Compound & Symmetry & Case & Functional & Remark & Result \\
\hline
monoclinic Li$_2$Tl$_2$STe$_3$ & C2 & +1% (001) biaxial strain & r2SCAN & without LO-TO splitting & highest zone-center phonon 363 cm-1 \\
V3S2 & I4/mmm & - & rVV10 & - & density 4.733 g/cm³; mean distance to the nearest neighbour 2.439 Å; lattice constant a 3.118 Å; lattice constant c 15.66 Å; mean distance from the S site to its 5 nearest neighbours 2.439 Å \\
hexagonal RbAlPH & P6$_3$mc & - & PET-OMat-S (machine-learned potential) & - & elastic constant C44 20.76 GPa; Poisson's ratio (Hill average) 0.229; longitudinal speed of sound in a polycrystal 4.948 km/s; transverse speed of sound in a polycrystal 2.934 km/s; elastic Debye temperature 344.5 K \\
3R-NbSe$_2$ & - & ε_[11$\bar{2}$0] = -1%, uniaxial & rVV10 & - & density of states within about 0.2 eV of the Fermi level 0.982 states/eV per atom; mean Fermi velocity 2.256 10⁵ m/s; energy relative to the unstrained cell 0.836 meV/atom; uniaxial stress, positive in tension -1.199 GPa \\